Compound, Symmetry, Method, Electron mass (at 10° from [101]) [m_e], Electron mass (along b) [m_e]
KTl3V2Cl9, C2/m, r2SCAN+U+rVV10, 12, 25